First-principles data

We ran RPBE on an isolated Co adatom on NH-terminated TiN(111) (1 ML NH on the sites of the next N layer) (remark: the same calculation in r2SCAN+rVV10 missed its lab check on barriers; the adatom is metastable, as it's lower once it enters or rearranges the surface; it may sink or react before it hops; it has partly or wholly broken a bond of the surface; an idealized termination) and found that its ΔE_hop, easy direction is 0.735 eV. When an isolated Mn adatom on W(110) under 3% biaxial tensile strain is calculated with r²SCAN+rVV10 (remark: not checked against measurements; functionals disagree on its spin), the ΔE_hop, easy direction is 0.359 eV. We ran RPBE on an individual Cr atom on the (110) surface of Nb (remark: the same calculation in r2SCAN+rVV10 missed its lab check on barriers) and found that its ΔE_hop, easy direction is 0.219 eV. When an adsorbed Co monomer on a pseudomorphic Mo double layer on Ta(110) is calculated with r²SCAN+rVV10 (remark: not checked against measurements; the added element's arrangement is assumed), the ΔE_hop, easy direction is 0.422 eV. When an individual C atom on the (100) surface of Pd is calculated with RPBE (remark: the same calculation in r2SCAN+rVV10 missed its lab check on barriers; the saddle lies beneath the surface; the program warned about an electronic state; the slab's magnetism may be an artefact), the ΔE_hop, easy direction is 1.024 eV. We ran DFT (PBEsol) on an isolated W adatom on Ag(111) under 3% biaxial tensile strain (remark: not checked against measurements) and found that its ΔE_hop, easy direction is 0.022 eV. We ran r²SCAN+rVV10 on an individual Pb atom on the (111) surface of Au (remark: this method missed its lab check on barriers) and found that its ΔE_hop, easy direction is 0.100 eV. When an individual Mn atom on the (0001) surface of Zn is calculated with DFT (PBEsol) (remark: the same calculation in r2SCAN+rVV10 missed its lab check on barriers; functionals disagree on its spin), the ΔE_hop, easy direction is 0.068 eV and the Ea for exchange with a surface atom is 0.538 eV. When a single Ta adatom on Mo(100) is calculated with DFT (PBEsol) (remark: the same calculation in r2SCAN+rVV10 missed its lab check on barriers; the search for paths was incomplete), the ΔE_hop, easy direction is 1.308 eV and the Ea for exchange with a surface atom is 1.534 eV. When H/NiAl(110) (single adatom, bare surface) is calculated with RPBE (remark: the same calculation in r2SCAN+rVV10 missed its lab check on barriers), the ΔE_hop, easy direction is 0.200 eV and the activation energy for adatom hopping in the second easiest direction is 0.673 eV. We ran RPBE on a single Co adatom on Ir(111) under 3% of biaxial tension (remark: not checked against measurements) and found that its ΔE_hop, easy direction is 0.312 eV. When a lone P adatom on an octahedrally coordinated (1T) ZrS2 monolayer is calculated with HSE06//r²SCAN+rVV10 (remark: the same calculation in r2SCAN+rVV10 missed its lab check on barriers), the ΔE_hop, easy direction is 0.370 eV. We ran RPBE on a single Mo adatom on the Cu_0.75Co_0.25 top layer of Cu(111) (remark: not checked against measurements; functionals disagree on its spin; the added element's arrangement is assumed) and found that its ΔE_hop, easy direction is 0.755 eV and its Ea for exchange with a surface atom is 0.953 eV. We ran RPBE on a single F adatom on bare ZrN(100) (remark: the same calculation in r2SCAN+rVV10 missed its lab check on barriers; the program warned about an electronic state) and found that its ΔE_hop, easy direction is 0.671 eV. When an adsorbed Cu monomer on a pseudomorphic Mo double layer on Ru(0001) is calculated with DFT (PBEsol) (remark: not checked against measurements; the search for paths was incomplete; a lower route may have been missed; the adatom is partly embedded, or the surface buckles under it; probably depends on the cell's size; the added element's arrangement is assumed), the ΔE_hop, easy direction is 0.493 eV and the activation energy for adatom hopping in the second easiest direction is 0.493 eV. When a single W adatom on one layer of pseudomorphic Cu on Rh(111) is calculated with r²SCAN+rVV10 (remark: not checked against measurements; the adatom is metastable, as it's lower once it enters or rearranges the surface; it may sink or react before it hops; it's partly embedded in the top layer; the slab's magnetism may be an artefact; the added element's arrangement is assumed), the ΔE_hop, easy direction is 1.577 eV and the Ea for exchange with a surface atom is 0.083 eV.